Simulation summary

1. rubidium hexafluoroplatinate(IV) [No. 164]: PBEsol cell volume per atom 16.3 A^3/atom
2. Bi1 Cr1 I6 [No. 5]: HSE06 CBM effective mass 1.29 m₀